{"compound": "tetragonal tin silicide SnSi2", "space_group": "#119", "system": "In substituting for Sn, 1 in 10", "method": "RPBE", "remark": "doubtful: it includes the strain energy of another functional's geometry", "energy of substitution [eV]": 0.6}